DFT-r2SCAN gives Sc₂TaNbGe₂ (P4̄m2, #115) an abs(m_spin) on Sc (SOC) of 0.26 μB and a net μ_spin (SOC) of 1.15 μB per formula unit.

DFT-r2SCAN predicts that IrPdPt₂ (P4/mmm, #123) has an abs(m_spin) on Ir (SOC) of 0.13 μB, an abs(m_spin) on Pd (SOC) of 0.06 μB, an abs(m_spin) on Pt (SOC) of 0.06 μB and a net μ_spin (SOC) of 0.30 μB per formula unit.

DFT-r2SCAN gives PuZn3As3 (R-3) an abs(m_spin) on Pu (SOC) of 4.69 μB.

DFT-r2SCAN gives ScInIrO6 (P-31c) an abs(m_spin) on Ir (SOC) of 1.00 μB and an abs(m_spin) on O (SOC) of 0.16 μB.

r²SCAN+U predicts that Ni₃Ti₂Te₃O₁₆ (Cm, #8) has an abs(m_spin) on Ni (SOC) of 1.68 μB.

DFT-r2SCAN gives Ti₅Ta₂Nb₂ (P1̄, #2) an abs(m_spin) on Ti (SOC) of 0.36 μB.

DFT-r2SCAN gives TiTaNi (Fmmm, #69) an abs(m_spin) on Ti (SOC) of 0.18 μB and a net μ_spin (SOC) of 0.18 μB per formula unit.

DFT-r2SCAN predicts that Li₄CuTaO₆ (C2, #5) has an abs(m_spin) on Cu (SOC) of 0.99 μB and an abs(m_spin) on O (SOC) of 0.16 μB.